Simulation summary

Task: estimate the revTPSS result for Mg2SSe (space group P-4m2).
Answer: computed largest eigenvalue gap in the neighborhood of the Fermi level 3.052 eV and computed energy separation between the highest filled and lowest empty states 3.052 eV